Calculated properties

* tetragonal Al$_{2}$AsGaP$_{2}$ (space group #119): LDA Hill shear modulus 46.65 GPa, VRH-averaged elastic modulus E 118.5 GPa, elastic tensor component C$_{11}$ 157.8 GPa, elastic tensor component C$_{12}$ 35.59 GPa
* tetragonal LiNaRb$_{2}$Te$_{2}$ (space group #115): r2SCAN Hill shear modulus 9.60 GPa, VRH-averaged elastic modulus E 24.55 GPa, elastic tensor component C$_{11}$ 33.89 GPa, elastic tensor component C$_{12}$ 8.76 GPa, elastic tensor component C$_{13}$ 13.53 GPa, elastic tensor component C$_{33}$ 26.96 GPa